compound	case	method	remark	work-function-corrected Se 3d5/2 binding energy shift vs. Se with 2 bonded H neighbours in H2Se vapour (Φ of the adsorbate-free surface added) [eV]
uncovered, distorted (100) face of TaN in its cubic phase	Se atom (in HSe; bonded to H, and to 2 Ta of the surface) of reacted H2Se (split into HSe (on Ta) and H (on N)), coverage 0.65 per nm²	PBEsol ΔSCF on r²SCAN+rVV10 geometries	not checked against measurements; the thin slab distorts; the surface is metastable, as it has a lower form; the slab is probably too thin, so it may be 0.4 eV off; other products may be lower	-4.17